Simulation summary

r²SCAN run on an extra Rh atom in amorphous Ga2O3, charge +3, mean over cells' lowest sites (remark: a learned potential made the glass) finished: Bader charge of Rh = 1.28 e, net spin moment = 1 μB
r²SCAN run on interstitial Rh in amorphous As₂Se₃, charge 0, mean over cells' lowest sites (remark: a learned potential made the glass; the guest binds to a flaw of the glass in some cells) finished: Bader charge of Rh = 0.20 e, net spin moment = 1 μB